First-principles data

| compound | space group | system | method | remark | result |
|---|---|---|---|---|---|
| Na5NbO5 | C2/c | - | r2SCAN | - | d_NN(Nb–O) 1.89 angstrom; d_NN(Na–O) 2.27 angstrom |
| NbW3Mo2 | Imma | - | r2SCAN | metallic, and in good metals electrons carry most of the heat | bulk-to-shear modulus ratio 2.16; longitudinal wave velocity 5.60 km/s; transverse sound velocity 3.00 km/s; average sound speed v_avg 3.35 km/s; Θ_D 395 K; κ_min 1.0 W/(m K) |
| YSc2SiC | P4/mmm | - | r2SCAN | - | DOS at E_F 0.46 per eV per atom |
| CaZrSb2 | R-3m | 121Sb Mössbauer spectrum | r²SCAN+rVV10 | - | δ_IS (Sb, rel. to InSb) 1.17 mm/s; quadrupole coupling eQV_zz at the Sb site 1.50 mm/s; V_zz at the Sb nucleus -3.42 ×10²¹ V/m²; EFG asymmetry parameter η at the Sb site 0.00 |
| TaRhPd2 | P4/mmm | - | r2SCAN | - | stiffness coefficient c11 365 GPa; stiffness coefficient c12 214 GPa; stiffness coefficient c13 176 GPa; stiffness coefficient c33 368 GPa; stiffness coefficient c44 139 GPa; stiffness coefficient c66 163 GPa |
| Li3AuO2 | P42/mnm | - | r²SCAN shifted to the HSE06 gap | - | n(E ⊥ c) at 589 nm 2.13; refractive index at 589 nm for light polarized along c 2.08 |
| K3SmTm2S6 | C2/m | - | r²SCAN+rVV10 | - | electron effective mass 0.55 m0 |
| Mg3RhAu2Ga3 | P-62m | - | r2SCAN | - | optical reflectivity R at 450 nm 49 %; optical reflectivity R at 550 nm 64 %; optical reflectivity R at 633 nm 72 %; optical reflectivity R at 650 nm 72 % |
| PdCrTe3 | R-3 | - | r2SCAN | - | stiffness coefficient c15 -2.8 GPa |
| Co2ScSnO6 | R3 | - | r²SCAN+U | - | Curie temperature 84 K; T_MF 100 K; Curie-Weiss temperature θ_CW 100 K; bandwidth of the spin-wave dispersion 31 meV; spin wave stiffness D 106 meV Å²; exchange stiffness constant A_ex 1.2 pJ/m |
| LiTlOs2O8 | C2/m | - | r2SCAN | - | heat of formation -1.17 eV/atom |
| RbCuAm2S4 | Cmcm | - | r2SCAN | - | Cu NQCC (absolute value) 10.0 MHz; maximum copper nuclear quadrupole resonance (NQR) frequency 5.47 MHz |